Calculated properties

According to DFT (LDA), a freestanding sheet of Hf2TiS4Se2 has an electron affinity of 5.7 eV.